DFT results

Formula, Space group, System, Functional, Remark, Heat of formation [eV/atom], experiment
trigonal B₆As₅N, P31m, -, DFT (PBE), -, 0.00, -
orthorhombic Eu₂RhHg₂Ge₅, Ibam, -, PBE+U, -, -0.35, -
rhombohedral Ta₃Mn₃Al₂, R3m, -, DFT (PBE), doubtful, -0.13, -
PbMgZr2O6, P4/mmm, -, DFT (PBEsol), -, -2.55, -
InGaSb2, Cm, Cm order with 39% unlike pairs, PET-OMat-S (machine-learned potential), -, -0.11, -
trigonal Ga₂InB₃P₆, P3m1, -, rev-vdW-DF2, -, 0.17, -
AuZn, P63/mmc, -, vdW-DF, doubtful: it includes the strain energy of another functional's geometry, 0.02, AuZn (Pm-3m): formation enthalpy = -46.1 kJ/mol (298 K)
SrNbSbS6, P312, -, DFT (PBEsol), -, -0.96, -
ferruccite (sodium tetrafluoroborate), Cmcm, -, PBE+D3(BJ), -, -2.96, "formation enthalpy = -1844.7 kJ/mol, or -3.1865 eV/atom (298 K)"
AlB2-type tantalum diboride, -, -, WC, -, -0.69, formation enthalpy = -50 kcal/mol (298 K)
monoclinic WNb₃STe₇, Pm, -, rev-vdW-DF2, -, -0.39, -
monoclinic V₂NbCN₂, Pm, -, DFT (PBEsol), -, -0.86, -
hexagonal NiMn, P-6m2, -, SevenNet-0 (machine-learned potential), not the ground state, 0.09, -
rhombohedral Hf₈C₅, R-3m, -, SevenNet-0 (machine-learned potential), -, -0.84, -
rhombohedral TiNbCN, R3m, -, DFT (PBEsol), -, -1.23, -
HfTi2IrSi4, Pm, -, DFT (PBE), doubtful: it includes the strain energy of another functional's geometry, -0.60, -
RuCoPtSi6, I4mm, -, MACE-MPA-0 (machine-learned potential), -, -0.41, -
rhombohedral Cd₂SnGeO₆, R3, -, DFT (PBEsol), doubtful: it includes the strain energy of another functional's geometry, -1.52, -
MoRuN2, C2/c, -, MACE-MPA-0 (machine-learned potential), "doubtful: the cells may differ in a second way, such as a distortion that only some of them made, so their differences needn't come from the stated change", 0.06, -
orthorhombic Ag₂IBr, Imma, -, PET-OMAD-S (machine-learned potential), -, -0.31, -
La2ScAl3O9, Cmmm, -, DFT (PBE), -, -3.15, -
trigonal ZrSnS₂Se₂, P3m1, -, r2SCAN+D3(BJ), -, -1.12, -
HfWSi4, Cmmm, -, DFT (PBE), doubtful: it includes the strain energy of another functional's geometry, -0.29, -
rhombohedral SrAl₂HfO₆, R32, -, DFT (PBE), doubtful: it includes the strain energy of another functional's geometry, -2.99, -